DFT results

1. Ti₃SiO₈ in P3m1, No. 156: LDA (remark: doubtful: it includes the strain energy of another functional's geometry) enthalpy of mixing ΔH_mix from the P63/mmc end members SiO₂ and TiO₂ 10.50 meV per atom
2. TiSi₃O₈ in P3m1, No. 156: SevenNet-l3i5+D3(BJ) (machine-learned potential) (remark: doubtful: the cell and its end members may not have kept one structure) enthalpy of mixing ΔH_mix from the P63/mmc end members SiO₂ and TiO₂ 21.29 meV per atom